We ran harmonic transition-state theory on optB88-vdW//rev-vdW-DF2 on the reaction ZrI3* → ZrI2* + I* on Si-terminated ZrSi2(021) (axes c < a < b) (remark: the same calculation in rev-vdW-DF2 missed its lab check on barriers) and found that its log10(k_f/s⁻¹) at 200 °C is 7.6, its log10(k_f/s⁻¹) at 300 °C is 8.4, its log10(k_f/s⁻¹) at 400 °C is 9.0 and its log10 of the reverse rate coefficient in s⁻¹ per surface site at 300 °C, for unit coverages of the reacting species is 7.4.

We ran rev-vdW-DF2//r²SCAN+rVV10 on a neutral C atom on Ge's site in clean Ge(001)-(2×1) surface (1.28 nm² cell) (remark: r2SCAN+rVV10 missed its lab check) and found that its segregation energy from layer 9 to the surface layer, negative if favorable is -0.28 eV, its E(layer 2) − E(layer 9) is -0.38 eV, its ΔE(9→3) between dimer rows, negative when favorable is 0.21 eV, its segregation energy to the 3rd atomic layer from the 9th, under a dimer row (negative = energetically favored) is -0.60 eV, its segregation energy from layer 9 to layer 4 (between dimer rows), negative if favorable is 0.19 eV and its ΔE_seg (L9 → L4, sub-dimer-row site), <0 favourable is -0.46 eV.

We ran rev-vdW-DF2 on Si2H6 adsorbed on Mo(110) precovered with 1.7 (CH3)3CN per nm² (1.75 nm² cell) (remark: an adsorbed state may be short-lived; only a state on top of the layer, and a chemisorbed one may have been missed; it may split as it lands) and found that its net QTAIM charge on the adsorbate is -0.01 e, its ΔWF on adsorption is 0.06 eV and its ω_max of the adsorbate (harmonic) is 2162 cm⁻¹.

We ran one-shot HSE06 on r²SCAN+rVV10 orbitals and geometries on a substrate-free HfO₂ film with a thickness of 6 cation layers, cut parallel to the (011) plane of the polar Pca21 crystal (polar axis c, with 1 × (OH⁻ added on the positive face and H⁺ added on the negative face) per 37 Å² cell) (remark: not checked against measurements; sensitive to the arrangement of H; the k-mesh can miss a band edge) and found that its electron affinity E_vac − E_C (bulk E_C, surface with positive bound polarization charge) is 1.93 eV and its electron affinity of the P− face measured from the bulk E_C is 0.75 eV.

When cleavage of the MgCl–F bond in gas-phase MgFCl is calculated with PBE0-D3(BJ)//ωB97X-D3(BJ) (remark: not checked against measurements), the D_0 is 5.72 eV.

We ran transition-state theory on r²SCAN+rVV10 on the reaction RuCpEt(CO)2 → Ru(C5H5)Et(CO)* + CO (RuCpEt(CO)2 = dicarbonyl(cyclopentadienyl)(ethyl)ruthenium) on Cu₂O(100) model of the Cu native oxide, with 5.6 bridging OH sites per nm² (1.43 nm² cell, gas at 10 Pa) (remark: this method missed its lab check on sticking probabilities; a lower path may exist; with estimated vibrations) and found that its log10 A (s⁻¹), reaction from the adsorbed state, 250 °C is 12.0 and its base-10 logarithm of the unimolecular rate constant from the adsorbed state in s⁻¹ at 250 °C is -4.5.

We ran ωB97M-V//ωB97X-D3(BJ) on dissociative attachment of a free electron to an isolated CdI molecule producing Cd and I⁻ (remark: not checked against measurements) and found that its thermodynamic threshold (T = 0 K) is -1.93 eV.

We ran LC-ωPBE-D3(BJ)/SMD//B3LYP-D4 on aqueous-phase rupture of the Si–Ge linkage in Si(GeH₃)(OH)₂-GeH₃, a cluster mimicking SiGe, by HF₂⁻ in the presence of NH₄⁺ (3 further explicit waters, etchant at 1 mol/L, its parts already together, associative path) (remark: this method missed its lab check; ωB97M-V's barriers for Ge and SiGe are far above those from measured etch rates) and found that its Gibbs free energy barrier at 25 °C (largest rise from the reactants or any preceding minimum) is 60.9 kJ/mol and its base-10 logarithm of the per-bond Eyring rate in s⁻¹ at 25 °C and a pre-associated etchant concentration of 1 mol L⁻¹ is 2.1.

When an O atom (bonded to 2 In, 1 Ga and 1 Zn; 3.62 Å from the defect) at interstitial H (charge +1; as a hydroxyl; nearest metals Zn at 2.5 Å, In at 2.6 Å, Ga at 2.9 Å, Zn at 2.9 Å and Zn at 3.1 Å) in amorphous InGaZnO₄ cooled from the melt at 3 K/ps is calculated with LAK on r²SCAN geometries (remark: such values missed their lab check; a learned potential made the glass; includes a lasting rearrangement of the glass), the ¹⁷O QCC (C_Q) is 2.37 MHz.

We ran binary-encounter-Bethe (BEB) theory on Hartree-Fock orbitals with an ωB97M-V threshold on gaseous [AlMe2(OiPr)]2 (name: isopropoxodimethylaluminium dimer) (remark: not checked against measurements) and found that its total ionisation cross section σ_ion for 70 eV electrons is 34.9 Å², its total ionisation cross section σ_ion for 100 eV electrons is 34.1 Å², its total ionisation cross section σ_ion for 200 eV electrons is 27.2 Å², its total ionisation cross section σ_ion for 500 eV electrons is 15.9 Å² and its total ionisation cross section σ_ion for 1000 eV electrons is 9.66 Å².

When CH₃CHCHC on CsCl-structured RuSi(110), mixed Ru/Si termination is calculated with RPBE//rev-vdW-DF2 (remark: the same calculation in rev-vdW-DF2 missed its lab check), the E_f (vs. CH₄(g), H₂(g)) is 5.15 eV.

We ran ωB97X-D3(BJ) on the ligand-exchange pathway from SiH₃N(CH₃)₂ + Al(CH₃)₂Cl to SiH₂ClN(CH₃)₂ + AlH(CH₃)₂ in the gas phase and found that its Si-Cl bond length in the first product (bond formed by the reaction) is 2.07 angstrom, its Mayer's bond order for the new silicon-chlorine bond in the first-listed product is 1.11, its Hirshfeld charge of Si in the first product is 0.36 e, its d(Al–H) of the new bond in the second product is 1.59 angstrom, its Mayer bond order (MBO) of the newly formed Al–H bond in the second product is 0.94 and its Hirshfeld charge at the Al center of the second product is 0.55 e.

When La-doped monoclinic Hf₀.₅Zr₀.₅O₂ (P21/c) with La on 6.25% of cation sites and charge-compensating vacancies on 1.56% of O sites (clamped to the polar phase's (111) plane at -3% biaxial strain, in its own lowest orientation, one quasi-random Hf15Zr15La2O63 cell) is calculated with GGA-PBEsol (remark: not checked against measurements), the theoretical bandgap (counting any defect levels) is 3.63 eV.

We ran PBEsol ΔSCF on r²SCAN+rVV10 geometries on a C atom (in C4H10O3P; bonded to 2 H, C and P) of reacted BuPO3H2 (split into C4H10O3P (on Si) and H (on O)) on amorphous SiO₂ after drying, with 1.4 free OH/nm² and exposed, strained Si centers (coverage 0.69 per nm²) (remark: not checked against measurements; one small patch, and a learned potential made the glass; the surface is metastable, as it has a lower form; other products may be lower) and found that its core-level C 1s binding-energy shift (relative to C bonded to 2 H, C and P in gaseous BuPO3H2) is 0.22 eV.

We ran PBEsol ΔSCF on r²SCAN+rVV10 geometries on a surface O atom (bonded to Si, and to Hf of the adsorbate; level with the adsorbate-free surface's top heavy atom) beside the adsorbed product of the step O-H* + Hf(NMe2)4 → O-Hf(NMe2)3* + HNMe2 on 4H-SiC(0001), with one OH on each top Si atom (coverage 1.02 per nm²) (remark: its lab check passed, but had no case like this; an idealized termination; the product may have lower forms) and found that its O 1s binding energy (referenced to the vacuum level of the adsorbate-free surface, calibrated to one measured line) is 534.91 eV.

When RuO4 adsorbed on a full inhibitor layer of ethanethiol (bound by EtSH → C2H5S* + ½ H2; 5.0 per nm²), less one molecule per cell, on pristine (100) surface of TiN (1.78 nm² cell, gas at 10 Pa) is calculated with transition-state theory on rev-vdW-DF2//r²SCAN+rVV10 (remark: not checked against measurements; with estimated vibrations), the log₁₀ of the equilibrium fractional surface coverage of the undissociated molecule at 250 °C, reactions excluded is 0.0.

We ran r2SCAN meta-GGA on a substitutional magnesium impurity at the aluminum site (Mg(Al)) in Ru₂Al₃ (I4/mmm) (the 2a Al site) and found that its relaxation volume in a 245-site supercell is 3.5 Å3, its minimum interatomic distance between the defect atom and Ru is 2.69 angstrom and its Bader charge of the Mg defect atom is 1.61 e.

We ran transition-state theory on rev-vdW-DF2//r²SCAN+rVV10 on the reaction RuO4 → RuO3* + O* at a full inhibitor layer of hexafluoroacetylacetone (enol) (bound by Hhfac → C5HO2F6* + ½ H2; 2.7 per nm²) on clean Cu(111) (1.48 nm² cell, gas at 10 Pa) (remark: not checked against measurements; an unconfirmed saddle; the inhibitors move aside, over an unknown barrier; with estimated vibrations) and found that its Arrhenius activation energy of the reaction from the adsorbed state at 250 °C is 1.08 eV, its base-10 logarithm of the unimolecular rate constant from the adsorbed state in s⁻¹ at 250 °C is 2.8, its log10 of the reverse rate constant in s⁻¹ at 250 °C is 10.9 and its base-10 logarithm of the per-site forward rate in s⁻¹ at 250 °C, assuming no reverse reaction is 2.8.

We ran LAK on LiRuGa₂ (Fm3̄m) (remark: not checked against measurements) and found that its ballistic conductance per unit area across the (001) plane is 0.850 ×10¹⁵ S/m², its ballistic conductance per unit area across the (110) plane is 0.851 ×10¹⁵ S/m², its ballistic conductance per unit area across the (111) plane is 0.846 ×10¹⁵ S/m² and its orientation-averaged ballistic conductance per unit area is 0.851 ×10¹⁵ S/m².

When interstitial argon (Arᵢ) in wurtzite GaN is calculated with DD-RSH-CAM (remark: the carriers may be the host's own; a lower state may be missing; this method missed its lab check), the q_max (stable charge states) is 2 e and the lowest stable net charge is 0.00 e.

When the gas-phase abstraction Ir(MeCp)(chd) + Cl → Ir(cyclo[C(CH2)CHCHCHCH])(chd) + HCl (chd: 1,3-cyclohexadiene) is calculated with PW6B95-D3(BJ) on a saddle from the learned potential OrbMol-v2 (remark: not checked against measurements; DFT didn't confirm this saddle), the ΔE_el(TS) vs. isolated reactants for the S = 1/2 path is -53.6 kJ/mol.

When (Y, Ta) co-doped monoclinic HfO₂ (P21/c) with 3.12% Y and 3.12% Ta on the cation sites (stress-free, one quasi-random Hf30YTaO64 cell) is calculated with r²SCAN+rVV10 (remark: not checked against measurements), the B_H is 186 GPa and the modulus of rigidity (Hill average) is 103 GPa.

We ran PBEsol (partly with r²SCAN force constants) + T-matrix and Boltzmann transport on Cd on Al's site in alpha-Al2O3 (R-3c) (charge -1, no free-carrier scattering, 1e20 defects/cm³) (remark: the same calculation in r2SCAN missed its lab check on dopants that give free carriers; the defect's scattering is probably a little low; may not be converged in the phonon mesh) and found that its lattice thermal conductivity perpendicular to the c axis at 300 K is 26.0 W/m-K and its lattice thermal conductivity along the c axis at 300 K is 26.3 W/m-K.

We ran scalar-relativistic Hartree-Fock on the Rb–La pair (neutral atoms, isolated) (lowest electronic state found, relative to the separate atoms) (remark: not checked against measurements) and found that its interatomic potential energy U(r) at r = 0.35 Å is 8121.1 eV, its interatomic potential energy U(r) at r = 0.4 Å is 5554.1 eV, its interatomic potential energy U(r) at r = 0.45 Å is 3964.2 eV, its interatomic potential energy U(r) at r = 0.5 Å is 2937.8 eV, its interatomic potential energy U(r) at r = 0.6 Å is 1708.5 eV and its interatomic potential energy U(r) at r = 0.7 Å is 1011.7 eV.

We ran HSE06+D3(BJ)//r²SCAN+rVV10 on Rh_4 cluster supported on a MoS₂ monolayer (unreacted with the surface) (remark: the same calculation in r2SCAN+rVV10 missed its lab check) and found that its energy of the heaped or upright form less the flat-lying form is -0.23 eV.

When a freestanding (011)-oriented monoclinic Hf₀.₅Zr₀.₅O₂ (P21/c) thin film with a thickness of 8 cation layers (Hf and Zr in alternate planes, 1×2 cell, bare) is calculated with one-shot HSE06 on r²SCAN+rVV10 orbitals and geometries (remark: not checked against measurements; the k-mesh can miss a band edge), the depth of the bulk conduction band minimum below the mean vacuum level of the two faces is 1.60 eV.

When the Al(CH₃)₃·HN(CH₃)₂ adduct preceding gas-phase protolysis to Al(N(CH₃)₂)(CH₃)₂ and CH₄ (singlet) is calculated with ωB97M-V//ωB97X-D3(BJ) (remark: not checked against measurements), the ΔH(298 K) relative to separated reactants is -116.4 kJ/mol.

When free-standing defect-free H-phase MoS₂ monolayer with one Ni adatom, at 6% biaxial tensile strain (where it lands) is calculated with r²SCAN+rVV10 (remark: this method missed its lab check), the distance from the sheet's mid-plane is 1.81 angstrom.

When the reaction SiH* → H* + Si* on Ni/Si-terminated NiSi(010) (axes b < a < c) is calculated with r²SCAN+rVV10//rev-vdW-DF2 (remark: not checked against measurements), the reaction energy with each species adsorbed separately is -0.20 eV.

When the second transition state in the aqueous cleavage of the Si-O bond of Si(OSi(OH)3)(OH)2-OSi(OH)3 (a cluster model of SiO2) by HF2⁻ (3 further explicit waters, etchant at 1 mol/L, associative path; at this point: H transfer) is calculated with ωB97M-V/SMD//B3LYP-D4, the WBI of the Si–O bond to the leaving group is 0.41, the IAO atomic charge at the Si centre is 1.93 e and the q_IAO(leaving O) is -0.92 e.

When rock-salt YP (r2SCAN structure) is calculated with r²SCAN+SOC, the average carrier speed at the Fermi level is 5.97 ×10⁵ m/s.

When the aqueous cleavage of the Si-O bond of Si(OSi(OH)3)2(OH)-OSi(OH)3 (a cluster model of SiO2) by acid hydrolysis with H3O⁺ (3 further explicit waters, etchant at 1 mol/L, associative path) is calculated with PBE0-D3(BJ)/SMD//B3LYP-D4 (remark: this method missed its lab check; probably too high, as the hydronium must stay beside the bond), the ΔG of the reactant complex vs. separated reactants (25 °C) is 19.1 kJ/mol, the activation free energy from the separated reactants to the first transition state (Si–O bond formation) at 25 °C is 96.8 kJ/mol, the free-energy difference at 25 °C (first intermediate, an adduct, minus separated reactants) is 93.5 kJ/mol, the relative Gibbs energy of the adduct INT2 (25 °C, separated reactants as zero) is 93.9 kJ/mol, the TS3 free energy vs. free reactants (H transfer with Si-O bond rupture, 25 °C) is 95.2 kJ/mol and the Gibbs free energy of the product complex relative to the separated reactants at 25 °C is 43.0 kJ/mol.